Relaxed structures from a DFT study of Ru(acac)2(CO)2 adsorbed on Ru(0001) precovered with 15.7 Zn per nm²

They can include metastable forms and reference structures, such as a clean host or a free molecule. Learned potentials proposed many of the starting structures, and made any amorphous part.

A slab (C12H14O6Ru101Zn25), relaxed in rev-vdW-DF2 with the first 50 atoms held:
158
Lattice="13.5531 0 0 -6.7765 11.7373 0 0 0 30" pbc="T T F"
Ru 0 1.565 6
Ru 2.711 1.565 6
Ru 5.421 1.565 6
Ru 8.132 1.565 6
Ru 10.842 1.565 6
Ru -1.355 3.912 6
Ru 1.355 3.912 6
Ru 4.066 3.912 6
Ru 6.777 3.912 6
Ru 9.487 3.912 6
Ru -2.711 6.26 6
Ru 0 6.26 6
Ru 2.711 6.26 6
Ru 5.421 6.26 6
Ru 8.132 6.26 6
Ru -4.066 8.607 6
Ru -1.355 8.607 6
Ru 1.355 8.607 6
Ru 4.066 8.607 6
Ru 6.776 8.607 6
Ru -5.421 10.955 6
Ru -2.711 10.955 6
Ru 0 10.955 6
Ru 2.711 10.955 6
Ru 5.421 10.955 6
Ru 1.355 0.782 8.138
Ru 4.066 0.782 8.138
Ru 6.777 0.782 8.138
Ru 9.487 0.782 8.138
Ru 12.198 0.782 8.138
Ru 0 3.13 8.138
Ru 2.711 3.13 8.138
Ru 5.421 3.13 8.138
Ru 8.132 3.13 8.138
Ru 10.843 3.13 8.138
Ru -1.355 5.477 8.138
Ru 1.355 5.477 8.138
Ru 4.066 5.477 8.138
Ru 6.777 5.477 8.138
Ru 9.487 5.477 8.138
Ru -2.711 7.825 8.138
Ru 0 7.825 8.138
Ru 2.711 7.825 8.138
Ru 5.421 7.825 8.138
Ru 8.132 7.825 8.138
Ru -4.066 10.172 8.138
Ru -1.355 10.172 8.138
Ru 1.355 10.172 8.138
Ru 4.066 10.172 8.138
Ru 6.777 10.172 8.138
Ru -0.001 1.565 10.264
Ru 2.71 1.565 10.264
Ru 5.42 1.565 10.264
Ru 8.131 1.565 10.263
Ru 10.841 1.565 10.263
Ru -1.356 3.912 10.263
Ru 1.354 3.913 10.264
Ru 4.065 3.913 10.263
Ru 6.776 3.912 10.264
Ru 9.486 3.913 10.263
Ru -2.712 6.261 10.262
Ru -0.001 6.26 10.262
Ru 2.71 6.261 10.262
Ru 5.42 6.26 10.262
Ru 8.131 6.261 10.262
Ru -4.067 8.608 10.264
Ru -1.356 8.608 10.263
Ru 1.355 8.608 10.263
Ru 4.065 8.608 10.263
Ru 6.776 8.607 10.263
Ru -5.422 10.955 10.263
Ru -2.712 10.955 10.264
Ru -0.001 10.955 10.262
Ru 2.71 10.955 10.263
Ru 5.42 10.955 10.263
Ru 1.354 0.781 12.363
Ru 4.067 0.781 12.364
Ru 6.778 0.781 12.361
Ru 9.488 0.782 12.362
Ru 12.198 0.782 12.362
Ru 0 3.13 12.362
Ru 2.711 3.131 12.363
Ru 5.423 3.131 12.362
Ru 8.132 3.13 12.363
Ru 10.843 3.13 12.362
Ru -1.354 5.476 12.36
Ru 1.356 5.477 12.361
Ru 4.066 5.478 12.361
Ru 6.776 5.476 12.36
Ru 9.487 5.476 12.358
Ru -2.712 7.825 12.364
Ru 0.001 7.824 12.361
Ru 2.711 7.824 12.361
Ru 5.42 7.824 12.361
Ru 8.134 7.824 12.363
Ru -4.066 10.171 12.363
Ru -1.354 10.173 12.359
Ru 1.356 10.172 12.363
Ru 4.066 10.172 12.362
Ru 6.776 10.173 12.36
Zn 2.708 1.565 14.546
Zn -2.713 6.255 14.546
Zn 8.131 6.255 14.548
Zn -1.353 8.61 14.545
Zn 6.774 8.609 14.541
Zn -0.003 1.565 14.555
Zn 5.425 1.565 14.551
Zn 8.132 1.565 14.555
Zn 10.841 1.565 14.555
Zn -1.356 3.913 14.556
Zn 1.353 3.914 14.555
Zn 4.066 3.914 14.553
Zn 6.776 3.913 14.556
Zn 9.487 3.913 14.557
Zn 0.001 6.259 14.55
Zn 2.71 6.261 14.555
Zn 5.42 6.258 14.55
Zn -4.067 8.608 14.57
Zn 1.355 8.607 14.555
Zn 4.064 8.607 14.553
Zn -2.709 10.949 14.553
Zn -5.425 10.952 14.555
Zn -0.001 10.955 14.557
Zn 2.71 10.954 14.555
Zn 5.421 10.955 14.556
H 6.95 7.181 17.631
H -1.013 8.169 17.629
H -2.041 6.703 17.703
H 6.178 8.8 17.684
O 3.021 1.251 17.751
H 9.239 7.088 17.813
C -1.742 7.613 18.238
C 6.824 8.094 18.227
C -4.216 8.069 18.277
C 2.933 0.44 18.572
C -2.911 8.501 18.567
C 8.138 8.752 18.556
O -2.594 9.611 19.123
O -5.54 9.907 19.096
H -1.231 7.333 19.173
H 6.309 7.84 19.167
Ru -3.966 10.926 19.945
C 1.646 0.334 20.847
O -2.302 11.732 20.848
H 7.042 0.118 21.441
O 0.921 1.035 21.411
O -4.124 9.451 21.392
C -1.725 11.201 21.861
C 6.32 0.171 22.269
C -3.278 9.281 22.338
H 6.107 1.235 22.445
H -3.573 7.183 22.618
C -2.148 10.075 22.588
C -3.57 8.1 23.227
H -0.007 11.471 23.167
H -1.525 9.782 23.431
H -4.577 8.205 23.654
H -2.839 7.994 24.036

A slab (C12H14O6Ru101Zn25), relaxed in rev-vdW-DF2 with the first 50 atoms held:
158
Lattice="13.5531 0 0 -6.7765 11.7373 0 0 0 30" pbc="T T F"
Ru 0 1.565 6
Ru 2.711 1.565 6
Ru 5.421 1.565 6
Ru 8.132 1.565 6
Ru 10.842 1.565 6
Ru -1.355 3.912 6
Ru 1.355 3.912 6
Ru 4.066 3.912 6
Ru 6.777 3.912 6
Ru 9.487 3.912 6
Ru -2.711 6.26 6
Ru 0 6.26 6
Ru 2.711 6.26 6
Ru 5.421 6.26 6
Ru 8.132 6.26 6
Ru -4.066 8.607 6
Ru -1.355 8.607 6
Ru 1.355 8.607 6
Ru 4.066 8.607 6
Ru 6.776 8.607 6
Ru -5.421 10.955 6
Ru -2.711 10.955 6
Ru 0 10.955 6
Ru 2.711 10.955 6
Ru 5.421 10.955 6
Ru 1.355 0.782 8.138
Ru 4.066 0.782 8.138
Ru 6.777 0.782 8.138
Ru 9.487 0.782 8.138
Ru 12.198 0.782 8.138
Ru 0 3.13 8.138
Ru 2.711 3.13 8.138
Ru 5.421 3.13 8.138
Ru 8.132 3.13 8.138
Ru 10.843 3.13 8.138
Ru -1.355 5.477 8.138
Ru 1.355 5.477 8.138
Ru 4.066 5.477 8.138
Ru 6.777 5.477 8.138
Ru 9.487 5.477 8.138
Ru -2.711 7.825 8.138
Ru 0 7.825 8.138
Ru 2.711 7.825 8.138
Ru 5.421 7.825 8.138
Ru 8.132 7.825 8.138
Ru -4.066 10.172 8.138
Ru -1.355 10.172 8.138
Ru 1.355 10.172 8.138
Ru 4.066 10.172 8.138
Ru 6.777 10.172 8.138
Ru -0.001 1.566 10.262
Ru 2.71 1.566 10.263
Ru 5.42 1.566 10.263
Ru 8.131 1.566 10.262
Ru 10.842 1.566 10.262
Ru -1.356 3.913 10.263
Ru 1.355 3.913 10.264
Ru 4.065 3.913 10.264
Ru 6.776 3.913 10.264
Ru 9.486 3.913 10.263
Ru -2.712 6.26 10.262
Ru -0.001 6.26 10.263
Ru 2.71 6.261 10.264
Ru 5.42 6.26 10.264
Ru 8.131 6.26 10.263
Ru -4.066 8.608 10.262
Ru -1.356 8.608 10.262
Ru 1.355 8.608 10.263
Ru 4.065 8.608 10.262
Ru 6.776 8.608 10.263
Ru -5.422 10.955 10.263
Ru -2.711 10.956 10.263
Ru -0.001 10.955 10.263
Ru 2.71 10.955 10.263
Ru 5.42 10.955 10.263
Ru 1.355 0.782 12.36
Ru 4.066 0.781 12.361
Ru 6.778 0.782 12.36
Ru 9.488 0.783 12.361
Ru 12.198 0.783 12.361
Ru 0 3.129 12.362
Ru 2.709 3.129 12.363
Ru 5.423 3.129 12.364
Ru 8.133 3.129 12.362
Ru 10.843 3.129 12.363
Ru -1.355 5.477 12.363
Ru 1.355 5.478 12.361
Ru 4.066 5.479 12.362
Ru 6.778 5.478 12.361
Ru 9.488 5.477 12.363
Ru -2.71 7.825 12.361
Ru -0.001 7.824 12.36
Ru 2.713 7.825 12.363
Ru 5.42 7.825 12.362
Ru 8.134 7.824 12.36
Ru -4.065 10.172 12.361
Ru -1.355 10.172 12.361
Ru 1.356 10.173 12.361
Ru 4.066 10.171 12.363
Ru 6.777 10.173 12.361
Zn 4.064 3.915 14.545
Zn 1.353 8.607 14.543
Zn 6.778 8.606 14.54
Zn 5.419 10.959 14.55
Zn -0.001 1.564 14.555
Zn 2.708 1.561 14.551
Zn 5.424 1.56 14.55
Zn 8.131 1.564 14.556
Zn 10.842 1.564 14.556
Zn -1.356 3.913 14.555
Zn 1.351 3.913 14.554
Zn 6.781 3.913 14.553
Zn 9.487 3.913 14.555
Zn -2.711 6.261 14.555
Zn 0 6.26 14.556
Zn 2.708 6.261 14.556
Zn 5.423 6.261 14.556
Zn 8.131 6.26 14.557
Zn -4.065 8.607 14.553
Zn -1.357 8.607 14.554
Zn 4.065 8.606 14.567
Zn -5.421 10.956 14.552
Zn -2.711 10.954 14.556
Zn 0 10.956 14.553
Zn 2.71 10.958 14.552
H 7.226 8.413 17.579
O 4.157 3.733 17.686
H 0.841 8.128 17.734
H 1.7 9.703 17.689
H 6.282 9.933 17.705
H 3.991 9.672 17.844
C 6.537 8.994 18.212
C 4.042 8.678 18.287
C 1.531 8.792 18.277
C 4.155 4.542 18.514
C 5.325 8.163 18.537
C 2.812 8.059 18.58
O 2.631 6.908 19.113
O 5.59 7.021 19.052
H 7.075 9.22 19.146
H 1.042 9.062 19.226
Ru 4.165 5.782 19.901
O 5.808 4.86 20.728
C 2.961 4.702 20.831
H 8.409 4.616 21.183
O 2.213 4.041 21.413
O 4.157 7.245 21.368
C 6.474 5.356 21.704
C 7.719 4.576 22.039
H 7.46 3.519 22.196
C 5.065 7.362 22.265
C 6.161 6.506 22.448
H 4.85 9.468 22.568
H 8.227 4.965 22.928
C 4.889 8.551 23.174
H 6.847 6.759 23.255
H 3.924 8.47 23.696
H 5.695 8.636 23.912

A slab (C12H14O6Ru101Zn25), relaxed in rev-vdW-DF2 with the first 50 atoms held:
158
Lattice="13.5531 0 0 -6.7765 11.7373 0 0 0 30" pbc="T T F"
Ru 0 1.565 6
Ru 2.711 1.565 6
Ru 5.421 1.565 6
Ru 8.132 1.565 6
Ru 10.842 1.565 6
Ru -1.355 3.912 6
Ru 1.355 3.912 6
Ru 4.066 3.912 6
Ru 6.777 3.912 6
Ru 9.487 3.912 6
Ru -2.711 6.26 6
Ru 0 6.26 6
Ru 2.711 6.26 6
Ru 5.421 6.26 6
Ru 8.132 6.26 6
Ru -4.066 8.607 6
Ru -1.355 8.607 6
Ru 1.355 8.607 6
Ru 4.066 8.607 6
Ru 6.776 8.607 6
Ru -5.421 10.955 6
Ru -2.711 10.955 6
Ru 0 10.955 6
Ru 2.711 10.955 6
Ru 5.421 10.955 6
Ru 1.355 0.782 8.138
Ru 4.066 0.782 8.138
Ru 6.777 0.782 8.138
Ru 9.487 0.782 8.138
Ru 12.198 0.782 8.138
Ru 0 3.13 8.138
Ru 2.711 3.13 8.138
Ru 5.421 3.13 8.138
Ru 8.132 3.13 8.138
Ru 10.843 3.13 8.138
Ru -1.355 5.477 8.138
Ru 1.355 5.477 8.138
Ru 4.066 5.477 8.138
Ru 6.777 5.477 8.138
Ru 9.487 5.477 8.138
Ru -2.711 7.825 8.138
Ru 0 7.825 8.138
Ru 2.711 7.825 8.138
Ru 5.421 7.825 8.138
Ru 8.132 7.825 8.138
Ru -4.066 10.172 8.138
Ru -1.355 10.172 8.138
Ru 1.355 10.172 8.138
Ru 4.066 10.172 8.138
Ru 6.777 10.172 8.138
Ru 10.842 1.567 10.249
Ru 0.001 1.565 10.258
Ru 2.712 1.566 10.261
Ru 5.419 1.564 10.258
Ru 8.13 1.567 10.252
Ru -1.357 3.913 10.253
Ru 1.354 3.914 10.267
Ru 4.066 3.916 10.271
Ru 6.777 3.914 10.257
Ru 9.487 3.913 10.258
Ru -2.712 6.259 10.255
Ru 0.003 6.257 10.268
Ru 2.709 6.263 10.277
Ru 5.421 6.26 10.272
Ru 8.131 6.258 10.258
Ru -4.067 8.608 10.257
Ru -1.353 8.605 10.265
Ru 1.36 8.603 10.273
Ru 4.063 8.608 10.271
Ru 6.775 8.605 10.269
Ru -5.422 10.953 10.265
Ru -2.709 10.954 10.263
Ru 0.001 10.953 10.266
Ru 2.713 10.953 10.268
Ru 5.419 10.954 10.267
Ru 6.782 0.788 12.348
Ru 9.488 0.808 12.331
Ru 12.197 0.796 12.343
Ru 2.706 3.118 12.35
Ru -1.373 5.467 12.338
Ru 6.792 5.474 12.35
Ru 1.356 0.781 12.358
Ru 4.067 0.778 12.357
Ru -0.01 3.124 12.35
Ru 5.431 3.122 12.357
Ru 8.14 3.127 12.353
Ru 10.843 3.128 12.358
Ru 1.36 5.48 12.396
Ru 4.064 5.478 12.383
Ru 9.489 5.476 12.36
Ru -2.716 7.817 12.351
Ru 0.006 7.825 12.376
Ru 2.721 7.824 12.408
Ru 5.419 7.835 12.38
Ru 8.143 7.819 12.352
Ru -4.064 10.17 12.361
Ru -1.358 10.174 12.356
Ru 1.355 10.161 12.375
Ru 4.067 10.162 12.393
Ru 6.785 10.173 12.358
Zn 5.425 1.548 14.547
Zn -0.001 1.56 14.548
Zn 1.328 3.847 14.536
Zn 4.07 3.847 14.505
Zn -1.373 3.905 14.55
Zn 6.803 3.909 14.525
Zn -0.084 6.22 14.511
Zn 5.476 6.255 14.512
Zn -1.393 8.607 14.527
Zn 6.851 8.609 14.539
Zn -0.016 10.981 14.53
Zn 5.465 11.017 14.513
Zn 2.684 11.06 14.473
Zn 2.716 1.543 14.56
Zn 8.126 1.588 14.557
Zn 10.844 1.582 14.556
Zn 9.49 3.913 14.561
Zn 2.728 6.16 14.622
Zn -2.729 6.252 14.56
Zn 8.144 6.257 14.561
Zn -4.055 8.606 14.56
Zn 1.325 8.607 14.574
Zn -5.403 10.958 14.563
Zn -2.709 10.953 14.561
Zn 4.173 8.652 14.659
O 2.236 6.68 16.545
C 2.042 8.087 16.536
C 3.318 8.842 16.72
H 3.183 9.933 16.683
H 0.641 9.62 17.17
H -0.595 2.924 17.331
O 5.55 4.156 17.341
H 0.029 7.958 17.361
C 4.59 4.794 17.495
C 0.924 8.595 17.451
H 5.258 10.442 17.465
C 4.305 8.499 17.695
H 6.368 9.085 17.816
O 1.866 4.166 17.942
H 0.714 1.949 18.023
C 5.374 9.508 18.031
C 0.008 2.76 18.241
Ru 3.163 5.738 18.231
O 4.406 7.406 18.347
H 1.255 8.61 18.501
C 0.756 4.023 18.574
H -0.672 2.467 19.05
H 5.334 9.722 19.109
O 1.772 6.717 19.431
C 0.193 4.92 19.496
C 3.812 5.032 19.823
C 0.687 6.183 19.856
H -0.747 4.615 19.952
H -0.427 7.956 20.283
O 4.203 4.613 20.826
C -0.1 7.045 20.807
H -0.98 6.528 21.207
H 0.549 7.365 21.635

A slab (C12H14O6Ru101Zn25), relaxed in rev-vdW-DF2 with the first 50 atoms held:
158
Lattice="13.5531 0 0 -6.7765 11.7373 0 0 0 30" pbc="T T F"
Ru 0 1.565 6
Ru 2.711 1.565 6
Ru 5.421 1.565 6
Ru 8.132 1.565 6
Ru 10.842 1.565 6
Ru -1.355 3.912 6
Ru 1.355 3.912 6
Ru 4.066 3.912 6
Ru 6.777 3.912 6
Ru 9.487 3.912 6
Ru -2.711 6.26 6
Ru 0 6.26 6
Ru 2.711 6.26 6
Ru 5.421 6.26 6
Ru 8.132 6.26 6
Ru -4.066 8.607 6
Ru -1.355 8.607 6
Ru 1.355 8.607 6
Ru 4.066 8.607 6
Ru 6.776 8.607 6
Ru -5.421 10.955 6
Ru -2.711 10.955 6
Ru 0 10.955 6
Ru 2.711 10.955 6
Ru 5.421 10.955 6
Ru 1.355 0.782 8.138
Ru 4.066 0.782 8.138
Ru 6.777 0.782 8.138
Ru 9.487 0.782 8.138
Ru 12.198 0.782 8.138
Ru 0 3.13 8.138
Ru 2.711 3.13 8.138
Ru 5.421 3.13 8.138
Ru 8.132 3.13 8.138
Ru 10.843 3.13 8.138
Ru -1.355 5.477 8.138
Ru 1.355 5.477 8.138
Ru 4.066 5.477 8.138
Ru 6.777 5.477 8.138
Ru 9.487 5.477 8.138
Ru -2.711 7.825 8.138
Ru 0 7.825 8.138
Ru 2.711 7.825 8.138
Ru 5.421 7.825 8.138
Ru 8.132 7.825 8.138
Ru -4.066 10.172 8.138
Ru -1.355 10.172 8.138
Ru 1.355 10.172 8.138
Ru 4.066 10.172 8.138
Ru 6.777 10.172 8.138
Ru -0.001 1.565 10.264
Ru 2.71 1.566 10.264
Ru 5.42 1.566 10.263
Ru 8.131 1.565 10.262
Ru 10.841 1.565 10.263
Ru -1.356 3.913 10.264
Ru 1.355 3.913 10.263
Ru 4.065 3.913 10.264
Ru 6.776 3.913 10.263
Ru 9.486 3.913 10.263
Ru -2.711 6.26 10.262
Ru -0.001 6.26 10.262
Ru 2.71 6.261 10.262
Ru 5.42 6.26 10.262
Ru 8.131 6.261 10.262
Ru -4.067 8.608 10.264
Ru -1.356 8.608 10.263
Ru 1.355 8.608 10.262
Ru 4.065 8.608 10.263
Ru 6.776 8.608 10.263
Ru -5.422 10.956 10.264
Ru -2.712 10.955 10.263
Ru -0.001 10.955 10.263
Ru 2.71 10.956 10.263
Ru 5.42 10.955 10.262
Ru 1.356 0.781 12.365
Ru 4.069 0.782 12.36
Ru 6.777 0.783 12.362
Ru 9.488 0.782 12.362
Ru 12.196 0.781 12.36
Ru -0.001 3.131 12.362
Ru 2.712 3.131 12.363
Ru 5.422 3.13 12.362
Ru 8.133 3.13 12.362
Ru 10.842 3.13 12.362
Ru -1.355 5.477 12.36
Ru 1.356 5.479 12.361
Ru 4.066 5.478 12.362
Ru 6.777 5.477 12.361
Ru 9.488 5.476 12.359
Ru -2.712 7.824 12.362
Ru 0.002 7.824 12.36
Ru 2.712 7.825 12.361
Ru 5.421 7.825 12.361
Ru 8.133 7.825 12.364
Ru -4.065 10.171 12.363
Ru -1.355 10.174 12.361
Ru 1.356 10.172 12.361
Ru 4.067 10.172 12.363
Ru 6.776 10.173 12.36
Zn -0.007 1.565 14.547
Zn 2.716 1.565 14.546
Zn 8.134 6.257 14.546
Zn -1.354 8.606 14.538
Zn 6.774 8.611 14.548
Zn 5.422 1.565 14.557
Zn 8.131 1.566 14.555
Zn 10.841 1.565 14.555
Zn -1.356 3.914 14.556
Zn 1.354 3.917 14.55
Zn 4.067 3.914 14.555
Zn 6.776 3.913 14.556
Zn 9.487 3.914 14.556
Zn -2.71 6.257 14.552
Zn -0.001 6.26 14.554
Zn 2.71 6.261 14.555
Zn 5.421 6.26 14.552
Zn -4.064 8.61 14.567
Zn 1.357 8.608 14.552
Zn 4.066 8.607 14.556
Zn -5.423 10.95 14.553
Zn -2.71 10.957 14.556
Zn 0 10.957 14.552
Zn 2.71 10.955 14.555
Zn 5.421 10.955 14.557
H -1.175 8.011 17.649
H -0.719 9.747 17.647
O 1.691 1.487 17.745
H 7.959 6.78 17.669
H 6.652 8.005 17.723
H -3.429 7.528 17.817
C -1.218 8.949 18.217
C 7.515 7.587 18.264
C -3.689 8.48 18.278
C -2.628 9.362 18.545
C 1.926 0.704 18.566
C 8.503 8.68 18.578
O -5.578 9.71 19.126
O -2.729 10.52 19.083
H 7.135 7.17 19.21
H -0.657 8.826 19.158
Ru -4.469 11.244 19.938
O 3.58 0.88 20.792
C 0.825 0.147 20.872
H 5.969 1.915 21.276
O -4.029 9.827 21.385
O -0.093 0.535 21.458
C 4.36 0.601 21.769
C 5.3 1.723 22.129
H 4.725 2.643 22.303
C -3.135 9.984 22.288
C -2.362 11.136 22.496
H -2.659 7.918 22.552
H 5.903 1.493 23.014
C -2.932 8.783 23.175
H -1.635 11.095 23.305
H -3.879 8.533 23.674
H -2.155 8.946 23.93
